Within r²SCAN+rVV10, a shorted capacitor of polar (Pca21) Hf0.5Zr0.5O2 (001) between Ti-ended TiN(111) electrodes (8 cation planes thick, ordered alloy, rock-salt TiN strained to fit the film, abrupt single-domain model, polarization counted from cubic fluorite) (remark: not checked against measurements; the film became distorted at an interface) is found to have an out-of-plane electric field in the film (negative if it opposes the polarization) of -3.1 MV/cm.
a polar orthorhombic Hf0.5Zr0.5O2(111) thin film (space group Pca2_1) with platinum (111) top and bottom electrodes shorted together (6 cation planes thick, ordered alloy, fcc Pt strained to fit the film, abrupt single-domain model, polarization counted from cubic fluorite, with Si in place of all the outermost cations at its top interface, polarized toward the top interface) was studied in r²SCAN+rVV10 (remark: not checked against measurements; an electrode reconstructed; rough, as the potential in the film isn't linear), where its out-of-plane electric field in the film (negative if it opposes the polarization) equals -2.6 MV/cm.